DFT results

Q: What does DFT-PBEsol give for neutral V_I (site 1 of 2) in NbOBrI2 [C2] (30-atom cell)?
A: The net magnetic moment of the simulation cell (spin only) is 1 μ_B.

Task: estimate the DFT-PBEsol result for P_S (next to 1 Be and 3 Zn) in BeCdZn2S4 [R3m] (1 in 16) (remark: doubtful: the moment doesn't fit the electron count, so bands are partly filled on this k-mesh).
Answer: net magnetic moment of the simulation cell (spin only) 0.556 μ_B and maximum local spin moment 0.113 μ_B

Task: estimate the r2SCAN+rVV10 result for Hg substituting for Tl in TlCdCl3 [Imma] (1 in 6).
Answer: net magnetic moment of the simulation cell (spin only) 1 μ_B and maximum local spin moment 0.470 μ_B

Task: estimate the rVV10 result for Ru substituting for S in β-GaS [P63/mmc] (1 in 16).
Answer: net magnetic moment of the simulation cell (spin only) 1.994 μ_B and maximum local spin moment 1.496 μ_B